DFT results

inverse spinel NiFe2O4 in Imma, gap: own, wavelength: 450, period: 100, width: 30, height: 150 | Meep, on r²SCAN+U | WGP extinction ratio at 450 nm 3.9 dB | transmission of the wire grid at 450 nm 92 %